Simulation summary

## Al(CH₃)₂Cl* on Al/Ir-terminated IrAl(110)
detailed balance with unit sticking on RPBE//rev-vdW-DF2 results
remark: the same calculation in rev-vdW-DF2 missed its lab check on binding energies
log10 k_des(200 °C) in s⁻¹: 10.0
log10 k_des(300 °C) in s⁻¹: 11.4
log10 k_des(400 °C) in s⁻¹: 12.4

## bare Mo(110) surface versus an amorphous Si₃N₄ surface with 4.3 NH₂ per nm² and 4.3 NH per nm², initial uptake of MoCl5 after the inhibitor (dimethylamino)trimethylsilane (100 Pa; a full layer wherever it stays), precursor pressure of 10 Pa
transition-state theory on r2SCAN+rVV10 (no better than guessing on published processes) results
remark: this method missed its lab check on sticking probabilities; first steps on ideal surfaces, not a film's selectivity; one patch of a glass that a learned potential made; the slab has a lower form; this approach missed its lab check on selectivity; uptake on Mo(110) may be too high; uptake on Si3N4 may be too high
log10 uptake rate on Mo(110) minus log10 uptake rate on Si₃N₄ at 250 °C: 0.0
log10 uptake rate on Mo(110) minus log10 uptake rate on Si₃N₄ at 400 °C: 0.1
log10 uptake rate on Mo(110) minus log10 uptake rate on Si₃N₄ at 550 °C: 0.5

## amorphous TiO2 with 4.1 OH per nm², tetrakis(dimethylamido)molybdenum adsorbed, 1.46 nm² cell
optB88-vdW//r2SCAN+rVV10 results
remark: not checked against measurements; an electron probably moves on adsorption; one patch of a glass that a learned potential made
molecular adsorption energy (negative if bound): -2.40 eV

## pseudomorphic In₀.₅Ga₀.₅P/GaAs(001), P atom (bonded to 3 Ga at 2.39 to 2.40 Å and 1 In at 2.53 Å; 0.7 Å into the In0.5Ga0.5P from the interface) in a stack
r2SCAN ΔSCF on HSE06 geometries results
remark: atoms' shifts narrowly missed their lab check; one small model of the interface; the alloy is an ordered stand-in
ΔBE(P 2p) vs. the In₀.₅Ga₀.₅P interior mean: 0.09 eV

## reaction 2 RuCl4(g) + 7 [Al(CH3)2Cl]2(g) → Ru2Al3(s) + 11 Al(CH3)Cl2(g) + 17 CH3(g)
r2SCAN+rVV10//rev-vdW-DF2 results
remark: this method missed its lab check, putting depositions too far uphill
reaction energy (electronic): 22.28 eV
thermodynamic driving force as ΔG of reaction at 200 °C, each gas at 1 bar: 6.71 eV
thermodynamic driving force as ΔG of reaction at 300 °C, each gas at 1 bar: 3.89 eV
thermodynamic driving force as ΔG of reaction at 400 °C, each gas at 1 bar: 1.10 eV

## 4H-silicon carbide (space group P6₃mc, hexagonal), N replacing C complexed with F replacing C, 4H polytype, charge +1, spin 1/2, on the hexagonal site of C and the quasi-cubic site of C, about C1 symmetry, nucleus: F with 1 Si at 1.61 Å, part of the defect, 2.24 Å from the atom with the most spin
DD-PBE0 on HSE06 geometries results
remark: this charge is never the stable one
a_iso(¹⁹F): 215 MHz
b(¹⁹F) in A∥ = a + 2b: 44.0 MHz
∫(ρ↑ − ρ↓) dV over the atom's Voronoi cell: 0.051 electrons

## grain boundary self-diffusion along the (101̄2)[12̄10] symmetric tilt boundary in hcp Ti
PBEsol results
remark: the same calculation in r2SCAN missed its lab check
Ti self-interstitial atom formation energy: 1.52 eV

## CuAu-ordered GaAlAs2 (space group P-4m2), Cu on Al's site, an ordered alloy
r2SCAN results
shortest Cu–As separation, defect charge 0: 2.36 Å
Cu off-site displacement, q = 0: 0.05 Å
shortest Cu–As separation, defect charge -1: 2.32 Å
Cu off-site displacement, q = -1: 0.15 Å
shortest Cu–As separation, defect charge -2: 2.37 Å
Cu off-site displacement, q = -2: 0.01 Å

## bare (100)-oriented silicon surface with asymmetric dimers in a primitive (2×2) pattern, W atom (in C5O5W; bonded to 5 C, and to Si of the surface) of reacted W(CO)6 (split into C5O5W (on Si) and CO (on Si)), surface coverage 0.85 nm⁻²
r2SCAN ΔSCF on r2SCAN+rVV10 geometries results
remark: its lab check passed, but had no case like this; its calibration, in a metal, may not carry over; other products may be lower; less sure for a transition metal in a compound
E_B(W 4f7/2) (adsorbate-free surface E_vac = 0, calibrated to one experimental line): 36.62 eV

## KHg2 (space group Imma), r2SCAN structure, axes a < b < c
PBEsol + Boltzmann transport with a constant mean free path results
remark: the same calculation in r2SCAN missed its lab check
ordinary R_H at 295 K (H ∥ a, low-field limit, negative if electron-like): -2.31 ×10⁻¹⁰ m³/C
ordinary Hall coefficient R_0 at 295 K in a weak field parallel to b (negative for electron-like carriers): -3.09 ×10⁻¹⁰ m³/C
ordinary Hall coefficient R_0 in the low-field limit (T = 295 K, H ∥ c, negative for electrons): -1.96 ×10⁻¹⁰ m³/C
directional mean of the ordinary Hall coefficient for ω_cτ ≪ 1 at 295 K (R_H < 0 for electrons): -2.46 ×10⁻¹⁰ m³/C

## hafnium silicate (HfSiO₄) (space group I4₁/amd, tetragonal), H in an interstitial position, q = 0, S = 1/2, approximately C2 symmetry
r2SCAN on HSE06 geometries results
remark: this charge is never the stable one
total net spin on hydrogen atoms: 0.58 electrons
total net spin on hafnium atoms: 0.02 electrons
total net spin on oxygen atoms: 0.40 electrons
total net spin on silicon atoms: 0.00 electrons

## amorphous indium gallium oxide with an atomic In:Ga ratio of 1:5, O atom (bonded to 3 Ga; 3.57 Å from the defect) at interstitial H (charge -1; as a hydroxyl; nearest metals Ga at 2.5 Å, Ga at 2.5 Å, Ga at 2.7 Å, Ga at 3.0 Å and Ga at 3.1 Å)
r2SCAN results
remark: not checked against measurements; a learned potential made the glass; metals trap two of the electrons, and in HSE06 such forms are almost never as stable as charge +1; includes a lasting rearrangement of the glass; without the cell's charged background, about 0.2 eV higher per unit of positive charge; with the core hole its sign may differ
initial-state contribution to the O 1s binding energy shift from the average over O atoms in the defect-free film: 0.59 eV
initial-state O 1s core-level binding energy shift relative to the same atom in the defect-free structure: 0.01 eV

## amorphous indium zinc oxide with an atomic In:Zn ratio of 1:5, Zn atom (bonded to 4 O; 2.52 Å from the defect) at interstitial H (charge +1; as a hydroxyl; nearest metals Zn at 2.4 Å, Zn at 2.4 Å, Zn at 2.4 Å, Zn at 2.5 Å and Zn at 2.5 Å)
HSE06 on r2SCAN geometries results
remark: such values missed their lab check; a learned potential made the glass
C_Q (e²qQ/h) of ⁶⁷Zn: -23.0 MHz

## Cs–Bi pair (neutral atoms, isolated), lowest-lying state found, unrestricted orbitals
scalar-relativistic PBE0 results
remark: unlike r2SCAN's
difference between the numbers of majority- and minority-spin electrons at 0.7 Å: 4

## In filling a single Rh vacancy 0.8 Å beneath the MnP-type RhSi(011) surface with Si termination, unit cell with b < a < c, In leaves the site during geometry optimization
rev-vdW-DF2 results
height of the indium atom over the uppermost atoms of the pristine surface: 1.06 Å
Δr(In) relative to the lattice site: 1.92 Å
nearest In–Rh separation: 2.80 Å
nearest In–Si separation: 2.87 Å
net Bader charge of In: 0.40 e
largest atomic displacement in the host lattice: 0.25 Å

## α-quartz SiO2 (space group P3221), C on O's site next to N on O's site, charge +1
r2SCAN results
remark: such values missed their lab check
O 1s core-electron binding energy shift ΔCEBE referenced to defect-free bulk (initial-state model, mean of 2 atoms at a distance of 3.6 Å from the defect centre): 1.12 eV
defect-induced change in the 1s binding energy of one oxygen atom 3.9 Å from the center of the defect (initial-state model, relative to the perfect crystal): 1.21 eV
defect-induced change in the 1s binding energy of one oxygen atom 4.3 Å from the center of the defect (initial-state model, relative to the perfect crystal): 1.25 eV